Computed values

At the rev-vdW-DF2 level, the reaction Hf(NH2)F* → Hf(NH)F* + H* on Hf/N-terminated HfN(100) (remark: the barrier may be too low, as DFT didn't follow the whole path) shows a N-H bond length in the transition state (breaking bond) of 1.43 Å, an imaginary frequency of the transition state (magnitude, rigid slab) of 1323 cm^-1, a net Bader charge of the adsorbate at the transition state of -0.43 e and a zero-point energy correction to the forward activation energy of -0.16 eV.
According to rev-vdW-DF2, the forward step Ti(N(CH3)2)2(NH3)Cl2* → Ti(N(CH3)2)2(NH2)Cl2* + H* over N/Ti-terminated TiN(100) has a N-H bond length in the transition state (breaking bond) of 1.38 Å, an imaginary frequency of the transition state (magnitude, rigid slab) of 1435 cm^-1, a net Bader charge of the adsorbate at the transition state of -0.72 e and a zero-point energy correction to the forward activation energy of -0.13 eV.
At the rev-vdW-DF2 level, the reaction TaH(NH2)Cp2* → TaHCp2(NH)* + H* on N-terminated ε-TaN(10-11) shows a N-H bond length in the transition state (breaking bond) of 1.35 Å, an imaginary frequency of the transition state (magnitude, rigid slab) of 1297 cm^-1, a net Bader charge of the adsorbate at the transition state of -1.45 e and a zero-point energy correction to the forward activation energy of -0.17 eV.
At the rev-vdW-DF2 level, the reaction NH2* + O* → NH* + OH* on Al-terminated Ni2Al3(10-11) shows a N-H bond length in the transition state (breaking bond) of 1.43 Å, a H···O distance in the TS geometry (bond making) of 1.15 Å, an imaginary frequency of the transition state (magnitude, rigid slab) of 722 cm^-1, a net Bader charge of the adsorbate at the transition state of -2.49 e and a zero-point energy correction to the forward activation energy of -0.13 eV.